Simulation summary

## CuC5N2H5I (No. 2)
r²SCAN+rVV10 shifted to the HSE06 gap results
refractive index for 589 nm light polarised at an angle of 21° to the a-axis: 1.90
index of refraction at 589 nm along a principal axis tilted 33° from b: 2.20
refractive index at 589 nm at 28° to the c axis: 2.86

## FeCu2Ba2F11 (No. 145)
r²SCAN+U shifted to the HSE06 gap results
RI at 589 nm (polarization ⊥ c): 1.55
nc(589 nm): 1.53

## IrTe6Cl3 (R-3c)
r²SCAN+rVV10 shifted to the HSE06 gap results
RI at 589 nm (polarization ⊥ c): 3.76
nc(589 nm): 4.22

## Pb2AgBr5 (No. 15)
r²SCAN shifted to the HSE06 gap+SOC results
refractive index at 589 nm for light polarized along b: 2.50
refractive index for 589 nm light polarised at an angle of 36° to the a-axis: 2.55
refractive index at 589 nm at 30° to the c axis: 2.63

## RuBaTeO6 (No. 149)
r²SCAN shifted to the HSE06 gap results
RI at 589 nm (polarization ⊥ c): 2.75
nc(589 nm): 1.96

## InHgAgF6 (No. 102)
r²SCAN shifted to the HSE06 gap results
RI at 589 nm (polarization ⊥ c): 1.65
nc(589 nm): 1.66

## Ce2TlLiS4 (No. 63)
r²SCAN+rVV10 shifted to the HSE06 gap results
n (E ∥ a, λ = 589 nm): 2.30
refractive index at 589 nm for light polarized along b: 2.29
nc(589 nm): 2.26

## TaNa5S4Cl2 (No. 38)
r²SCAN+rVV10 shifted to the HSE06 gap results
n (E ∥ a, λ = 589 nm): 1.95
refractive index at 589 nm for light polarized along b: 1.99
nc(589 nm): 2.00

## RuEuO4 (No. 60)
r²SCAN shifted to the HSE06 gap results
n (E ∥ a, λ = 589 nm): 3.16
refractive index at 589 nm for light polarized along b: 2.74
nc(589 nm): 2.95

## CuYPbSe2S (No. 63)
r²SCAN shifted to the HSE06 gap results
n (E ∥ a, λ = 589 nm): 3.42
refractive index at 589 nm for light polarized along b: 3.30
nc(589 nm): 3.34

## Sc3SeBr4Cl3 (P3m1)
r²SCAN+rVV10 shifted to the HSE06 gap results
RI at 589 nm (polarization ⊥ c): 2.17
nc(589 nm): 2.05

## VCrMg14O16 (No. 47)
r²SCAN+U shifted to the HSE06 gap results
n (E ∥ a, λ = 589 nm): 1.78
refractive index at 589 nm for light polarized along b: 1.74
nc(589 nm): 1.78

## HoBiCd2O6 (R3)
r²SCAN shifted to the HSE06 gap results
RI at 589 nm (polarization ⊥ c): 2.21
nc(589 nm): 2.17

## Ruddlesden-Popper TiYNaO4 (No. 57)
r²SCAN shifted to the HSE06 gap results
n (E ∥ a, λ = 589 nm): 2.05
refractive index at 589 nm for light polarized along b: 2.00
nc(589 nm): 1.97

## AmAgRb2Br6 (No. 12)
r²SCAN+rVV10 shifted to the HSE06 gap results
refractive index at 589 nm at 7° to the c axis: 2.08
refractive index at 589 nm for light polarized along b: 2.13
n(589 nm) nearly ⊥ bc: 2.82

## TiIn2CaO6 (No. 146)
r²SCAN shifted to the HSE06 gap results
RI at 589 nm (polarization ⊥ c): 2.14
nc(589 nm): 2.08

## TiInSbO6 (No. 163)
r²SCAN shifted to the HSE06 gap results
RI at 589 nm (polarization ⊥ c): 2.19
nc(589 nm): 2.05

## GaPSe4 (No. 112)
r²SCAN+rVV10 shifted to the HSE06 gap results
RI at 589 nm (polarization ⊥ c): 2.70
nc(589 nm): 2.62

## Tl3PaV2S6 (C2/m)
r²SCAN shifted to the HSE06 gap results
n (λ = 589 nm, E nearly ⊥ ab): 3.07
refractive index for 589 nm light polarised at an angle of 6° to the a-axis: 3.43
refractive index at 589 nm for light polarized along b: 3.51

## Ag2SO4 (No. 121)
r²SCAN shifted to the HSE06 gap results
RI at 589 nm (polarization ⊥ c): 1.76
nc(589 nm): 1.80
measured: Ag2SO4 (Fddd): refractive index = 1.758

## Cs3Tl(SeO3)2 (P-3m1)
r²SCAN shifted to the HSE06 gap+SOC results
RI at 589 nm (polarization ⊥ c): 1.88
nc(589 nm): 1.78

## PbNaP3O9 (No. 2)
r²SCAN shifted to the HSE06 gap+SOC results
refractive index at 589 nm at 51° to the c axis: 1.70
refractive index for 589 nm light polarised at an angle of 34° to the a-axis: 1.72
index of refraction at 589 nm along a principal axis tilted 44° from b: 1.74

## Ce(H2PO2)3·H2O (No. 2)
r²SCAN+rVV10 shifted to the HSE06 gap results
index of refraction at 589 nm along a principal axis tilted 21° from b: 1.56
refractive index for 589 nm light polarised at an angle of 51° to the a-axis: 1.58
refractive index for 589 nm light polarised at an angle of 44° to the a-axis: 1.58

## InCrO4F (C2/m)
r²SCAN shifted to the HSE06 gap results
refractive index at 589 nm normal to the bc plane: 1.96
nc(589 nm): 1.99
refractive index at 589 nm for light polarized along b: 2.03